Conduction electrons in Mg2NF [I41/amd, no. 141] was studied in r²SCAN+SOC, where its (PF/τ)_max (300 K) equals 2.3 ×10¹⁰ W/(m K² s), its (PF/τ)_max (600 K) equals 6.3 ×10¹⁰ W/(m K² s) and its (PF/τ)_max (900 K) equals 11 ×10¹⁰ W/(m K² s).

Within r²SCAN+SOC, valence-band holes in Hf2ZrN4 [Cmcm, no. 63] (remark: The undoped crystal's own electrons and holes change the coefficient by 10 μV/K or more up to 10¹⁸ per cm³ at 300 K, up to 10¹⁹ at 600 K and up to 10²⁰ at 900 K, and the second set's often at heavier doping and lower temperature too. Those values, of which some even have their sign reversed, hang on the gap, and on giving electrons and holes the same relaxation time. r2SCAN usually makes a gap too narrow. HSE06 gives these bands a gap of 0.72 eV) is found to have a (PF/τ)_max (300 K) of 8.6 ×10¹⁰ W/(m K² s), a (PF/τ)_max (600 K) of 21 ×10¹⁰ W/(m K² s) and a (PF/τ)_max (900 K) of 36 ×10¹⁰ W/(m K² s).

Holes in BiTiNbO6 [P1] was studied in HSE06+SOC, where its (PF/τ)_max (300 K) equals 19 ×10¹⁰ W/(m K² s), its (PF/τ)_max (600 K) equals 29 ×10¹⁰ W/(m K² s) and its (PF/τ)_max (900 K) equals 33 ×10¹⁰ W/(m K² s).

Valence-band holes in RbAuBr3 [C2/m, no. 12] was studied in HSE06+SOC, where its (PF/τ)_max (300 K) equals 14 ×10¹⁰ W/(m K² s), its (PF/τ)_max (600 K) equals 37 ×10¹⁰ W/(m K² s) and its (PF/τ)_max (900 K) equals 54 ×10¹⁰ W/(m K² s).